Calculated properties

ordered Si₀.₅Ge₀.₅ (No. 216), Si recoil, PKA bonded to 4 Ge, 144-atom supercell, T = 0 K, recoil about 3° off [1̄1̄1̄] and 68° from the direction to a bonded neighbor, impact parameter 2.1 Å with the Ge atom 4.1 Å ahead, single trajectory at a PKA energy of 9.95 eV
functional: r²SCAN
remark: not checked against measurements
stored energy of the relaxed damage: 7.02 eV

W (Im-3m), free-standing 0.44 nm diameter [100] nanowire, 3 atoms per repeat, in a competing spin state with moments of up to 0.11 μB that sum to 0.32 μB
functional: RPBE on rescaled r2SCAN geometries
energy per 3-atom cell relative to the spin state with moments of up to 0.14 μB summing to 0.26 μB: -0.001 eV

InP(110) slab, initially bare, with H surface coverage of 4.1 atoms per square nanometre, reaction H(g) → H(surface), 1.47 nm² supercell
functional: r2SCAN+rVV10
remark: this method missed its lab check on metals
average ΔE of reaction over the coverage range from zero to the present coverage: -2.55 eV

amorphous InGaZnO_x (In/Ga/Zn molar ratio 3/1/2), O atom (bonded to 3 Ga; 2.94 Å from the defect) at an O vacancy holding one H (charge +1; as H on metal; the missing O was bonded to 2 In and 1 Ga; nearest metals Ga at 1.8 Å, In at 2.2 Å, In at 2.4 Å, Ga at 3.4 Å and Zn at 3.5 Å)
functional: LAK on r2SCAN geometries
remark: such values missed their lab check; a learned potential made the glass
¹⁷O QCC (C_Q): 5.74 MHz

C (Fd-3m), interstitial Ti
functional: r2SCAN with HSE06 band edges
remark: a lower state may be missing; not converged with the cell's size; less sure for a partly filled d or f shell; an unsure finite-size correction; the host's gap may be too narrow
transition level ε(+/2+) measured from the VBM: 0.58 eV
transition level ε(+/2+) measured down from the CBM: 4.71 eV

reaction Ni(iPr-amd)2* → Ni(CH3CH(CH2)NC(CH3)NCH(CH3)CH3)(iPr-amd)* + H* on Al/Ni-terminated NiAl(110) precovered with 2.4 CH3 per nm², 1.64 nm² cell, iPr-amd: N,N'-diisopropylacetamidinate
functional: harmonic transition-state theory on rev-vdW-DF2
remark: this method missed its lab check on clean surfaces' barriers; any barrier to entering the layer is left out; may be too fast, as any rise to the separated fragments isn't counted
log10 of the reactive uptake coefficient at 300 °C, excluding site blocking by the layer: -4.9

RuO4 adsorbed on Al-terminated RuAl(100) precovered with 2.8 CH3CH(CH2)CH3 per nm², 1.07 nm² cell
functional: rev-vdW-DF2
remark: the surface itself rearranges; the layer rearranges into a higher form than its reference, and a lower one may exist
work-function difference between the surface with and without the adsorbate: 0.95 eV
upper end of the adsorbate's harmonic vibrational spectrum: 521 cm-1

Br(ads) on tetragonal MoSi₂(112), Si-terminated
functional: optB88-vdW//rev-vdW-DF2
remark: the same calculation in rev-vdW-DF2 missed its lab check
binding energy to the surface (negative if bound): -3.26 eV
reaction energy of formation from gaseous HBr and gaseous H₂: -1.63 eV